crystal & space group & case & theory & remark & quadrupole coupling eQVzz/h of ¹⁷O [MHz] & net spin on the atom (in its Voronoi cell) [electrons] \\
\hline
alpha-aluminum oxide & #167 & chlorine on the oxygen site adjacent to chlorine on the oxygen site, charge +1, spin 1/2, about C1 symmetry, nucleus: O with 4 Al at 1.87 to 1.97 Å, 2.61 Å from the atom with the most spin & r2SCAN on HSE06 geometries & this charge is never the stable one & 2.07 & 0.096 \\
m-hafnia & - & silver on the hafnium site, charge +2, spin 1/2, about C1 symmetry, nucleus: O with 1 Ag at 2.02 Å and 2 Hf at 2.16 to 2.22 Å, 2.63 Å from the atom with the most spin & r2SCAN on HSE06 geometries & - & -10.7 & 0.052 \\